DFT results

Calculations on orthorhombic Y(OH)F$_{2}$·H$_{2}$O (space group Pbcm) with r2SCAN+rVV10 yield a total magnetic moment per atom of 0.0 μB per atom.
With DFT (r2SCAN), we obtain for monoclinic Eu$_{5}$Nb$_{4}$O$_{20}$Tc (space group C2/c) a ρ of 6.57 g/cm3, an E$_{hull}$ (compound itself excluded from the hull) of -18 meV atom⁻¹, a crystal binding energy relative to isolated atoms of 6.33 eV atom⁻¹ and a N(E$_{F}$) of 0.60 per eV per atom.
With DFT (r2SCAN), we obtain for tetragonal B$_{5}$CRb (space group P4mm) (no spin) a ρ of 3.46 g/cm3 and a crystal binding energy relative to isolated atoms of 5.73 eV atom⁻¹.
With hybrid DFT (HSE06), we obtain for K2NiF4-type Ca2GeO4 (space group I4/mmm) a ΔE$_{f}$ of -2.5 eV atom⁻¹.
With DFT (r2SCAN), we obtain for tetragonal La$_{3}$N$_{6}$Ru$_{2}$ (space group I4/mmm) a ρ of 7.64 g/cm3, a crystal binding energy relative to isolated atoms of 5.68 eV atom⁻¹ and a N(E$_{F}$) of 0.32 per eV per atom.
With hybrid DFT (HSE06), we obtain for tetragonal F$_{2}$OPb$_{2}$ (space group P4$_{2}$/mcm) a ΔE$_{f}$ of -1.9 eV atom⁻¹.
With r2SCAN+rVV10, we obtain for monoclinic Ir$_{2}$S$_{3}$Si (space group P2$_{1}$) a ρ of 9.18 g/cm3, an E$_{hull}$ (compound itself excluded from the hull) of 0 meV atom⁻¹ and a crystal binding energy relative to isolated atoms of 5.50 eV atom⁻¹.
With GW (G0W0@r2SCAN), we obtain for defect chalcopyrite mercury gallium telluride (space group I$\bar{4}$) (start: r²SCAN) a calculated E$_{g}$ of 1.7 eV.